Within r2SCAN+rVV10, the (1-102) surface of α-Al2O3 with 12.3 HF per nm² adsorbed on the clean surface (1.22 nm² supercell) (remark: a rebuilt layer, which a real surface needn't reach) is found to have a mean Bader charge (added H bonded to 1 O) of 0.65 e and a mean H-O bond length (added H bonded to 1 O) of 0.988 Å. GaN(10-10), with one F on each top Ga and one H on each top N, after adsorbing 4.1 HF per nm² (0.99 nm² cell) was studied in r2SCAN+rVV10 (remark: a rebuilt layer, which a real surface needn't reach), where its mean Bader charge (added H bonded to 1 N) equals 0.41 e and its mean H-N bond length (added H bonded to 1 N) equals 1.022 Å. Within r2SCAN+rVV10, a restructured form of adsorbate-free C54-TiSi2(001) after adsorbing 15.3 N per nm² (1.57 nm² supercell) (remark: a rebuilt layer, which a real surface needn't reach) is found to have a mean Bader charge (added N bonded to 2 Si and 1 Ti) of -2.16 e, a mean N-Ti bond length (added N bonded to 2 Si and 1 Ti) of 2.009 Å and a mean N-Si bond length (added N bonded to 2 Si and 1 Ti) of 1.713 Å. HCl-treated TiO2 anatase (001) (bare before treatment, 1.6 HCl/nm² adsorbed) (1.28 nm² supercell) was studied in r2SCAN+rVV10 (remark: a rebuilt layer, which a real surface needn't reach; the starting surface has a lower form), where its mean Bader charge (added H bonded to 1 O) equals 0.63 e and its mean H-O bond length (added H bonded to 1 O) equals 0.980 Å. Within r2SCAN+rVV10, a rearranged form of bare monoclinic ZrO2(001), after adsorbing 2.8 HF per nm² (1.07 nm² cell) (remark: a rebuilt layer, which a real surface needn't reach) is found to have a mean Bader charge (added H bonded to 1 O) of 0.61 e and a mean H-O bond length (added H bonded to 1 O) of 0.975 Å. HCl/GeO2(110) (rutile, 3.7 molecules nm⁻² adsorbed on the clean surface) (1.07 nm² supercell) was studied in r2SCAN+rVV10 (remark: sensitive to the slab's thickness), where its mean Bader charge (added Cl bonded to 1 Ge) equals -0.58 e and its mean Cl-Ge bond length (added Cl bonded to 1 Ge) equals 2.255 Å.